Simulation summary

MgLaCu2, (10-10) surface slab, about 8 Å thick, with Co for the outermost Cu / HSE03 (remark: doubtful) / WF: 2.95 eV
orthorhombic SrCuO2, (100) face, 3.6 Å film / HSE06 hybrid DFT (remark: doubtful) / WF: 1.56 eV
Mn4GaAl5 (C2/m), (010) surface, 7.9 Å film / HSE06 hybrid DFT / WF: 4.50 eV
MgYPd4Sn2 (R-3m), (11-20) surface, 11.5 Å film / SG4 / WF: 3.78 eV
Pt4Ni5, (100) film, about 8 Å thick ({110} on the underlying cubic axes) / HSEsol (remark: doubtful: the cells may be in different spin or electronic states, so their differences needn't come from the stated change) / WF: 4.53 eV
Y6GaAs2 (P-62m), (10-10) surface, 20.3 Å film / HISS / WF: 2.86 eV
Mg2Zr2Ti (No. 139), (110) face, 6.4 Å film / DFT-LDA / WF: 3.83 eV
ThZn4 (No. 139), (100) face, 8.4 Å film / HSEsol / WF: 4.03 eV
YRhPdZn (F-43m), (110) surface, 9.1 Å film / HLE17 / WF: 3.65 eV
Pt4CuAl3 (No. 69), (100) face, 7.9 Å film / r2SCAN meta-GGA (remark: doubtful) / WF: 4.84 eV
Hf3V2S10 (C2/m), sheet, 2 layers / DFT-LDA / WF: 6.17 eV
FePt4Pd (No. 123), (110) face, 7.7 Å film / HSE06 hybrid DFT / WF: 5.19 eV
Ba2NiZn (No. 160), (11-20) face, 4.3 Å film / r²SCAN+rVV10 / WF: 2.42 eV
VCrIrSi (No. 216), (110) face, 6.2 Å film / DFT (PBEsol) (remark: doubtful) / WF: 4.72 eV
KSrBi, (10-10) surface slab, about 10 Å thick, with Sb for the outermost Bi / optPBE-vdW / WF: 3.63 eV
Bi3Se3O (No. 176), (0001) face, 12.1 Å film / r2SCAN meta-GGA / WF: 3.86 eV